- pre-reaction complex of the gas-phase ligand exchange RuOF4 + SiH2Cl2 → RuOClF3 + SiH2ClF, 2S+1 = 1: PBE0-D3(BJ)//ωB97X-D3(BJ) (remark: not checked against measurements) enthalpy at 298 K relative to the separated reactants -10.9 kJ/mol
- pre-reaction complex of the gas-phase protolysis RuF5 + CH3CH(CH3)OH → Ru(CH3CH(CH3)O)F4 + HF, quartet PES: ωB97M-V//ωB97X-D3(BJ) (remark: not checked against measurements) enthalpy at 298 K relative to the separated reactants -174.4 kJ/mol
- pre-reaction complex of the gas-phase ligand exchange GaF3 + SiCl4 → GaClF2 + SiCl3F, 2S+1 = 1: ωB97M-V//ωB97X-D3(BJ) (remark: not checked against measurements) enthalpy at 298 K relative to the separated reactants -37.4 kJ/mol
- the reactant complex of the gas-phase ligand exchange WH3Cl3 + AlH3 → WH4Cl2 + AlH2Cl, singlet: PBE0-D3(BJ)//ωB97X-D3(BJ) (remark: not checked against measurements) enthalpy at 298 K relative to the separated reactants -125.6 kJ/mol
- initial complex formed between NiCl2 and HBr in the gas phase before protolytic cleavage to NiBrCl and HCl, triplet spin state: ωB97M-V//ωB97X-D3(BJ) (remark: not checked against measurements) enthalpy at 298 K relative to the separated reactants -38.5 kJ/mol
- post-reaction complex of the ligand exchange Hf(CH3O)4 + GeH4 → HfH(CH3O)3 + GeH3OCH3 in the gas phase, 2S+1 = 1: PBE0-D3(BJ)//ωB97X-D3(BJ) (remark: not checked against measurements) enthalpy at 298 K relative to the separated reactants 83.4 kJ/mol
- pre-reaction complex of the gas-phase oxidative addition RuCl2(CO)2 + N2H4 → Ru(NH2)2Cl2(CO)2, 2S+1 = 1: PBE0-D3(BJ)//ωB97X-D3(BJ) (remark: not checked against measurements) enthalpy at 298 K relative to the separated reactants -164.8 kJ/mol
- the reactant complex of the gas-phase protolysis SnCl2 + CH3C(O)OH → Sn(CH3C(O)O)Cl + HCl, singlet: PW6B95-D3(BJ)//ωB97X-D3(BJ) (remark: not checked against measurements) enthalpy at 298 K relative to the separated reactants -84.3 kJ/mol
- gas-phase Ru(CO)3·N2O reactant complex for oxygen transfer giving RuO(CO)3 + N2, 2S+1 = 1: PW6B95-D3(BJ)//ωB97X-D3(BJ) (remark: not checked against measurements) enthalpy at 298 K relative to the separated reactants -82.3 kJ/mol
- reactant complex of the gas-phase abstraction Si(CH3)3(N(CH3)2) + Br → Si(CH2)(CH3)2(N(CH3)2) + HBr, doublet spin state: PBE0-D3(BJ)//ωB97X-D3(BJ) (remark: not checked against measurements) enthalpy at 298 K relative to the separated reactants -79.5 kJ/mol
- intermediate in the gas-phase formation of TiH4 and BH2I from TiH3I and BH3 via ligand exchange, singlet state, after bond formation but before bond cleavage: r2SCAN-D4//ωB97X-D3(BJ) (remark: not checked against measurements) enthalpy at 298 K relative to the separated reactants -104.9 kJ/mol
- an intermediate of the gas-phase ligand exchange ScBr3 + SiH2Cl2 → ScHBr2 + SiHBrCl2, singlet, with both the old and the new bonds: ωB97M-V//ωB97X-D3(BJ) (remark: not checked against measurements) enthalpy at 298 K relative to the separated reactants 47.1 kJ/mol